crystal  case  method  remark  surface stress along the cell's 7.29 Å edge (positive if tensile) [N/m]  surface stress perpendicular to the cell's 7.29 Å edge (positive if tensile) [N/m]  magnitude of the shear surface stress along the cell's 7.29 Å edge [N/m]
free-standing Hf0.5Zr0.5O2 slab (parent phase: antipolar orthorhombic Pbca, orientation: (211), cation layers: 3)  indices in the a, b, c = 10.0, 5.2, 5.1 Å setting, Hf/Zr alternating plane by plane, adsorbate-free  r²SCAN+rVV10  not checked against measurements  3.71  3.87  0.14
free-standing (111) slab of cubic (Fm-3m) ZrO2 with 5 cation layers  at +1.5% biaxial strain, bare, held to its symmetry  r²SCAN+rVV10  not checked against measurements; keeps its phase only while its symmetry is held  5.55  5.54  0.01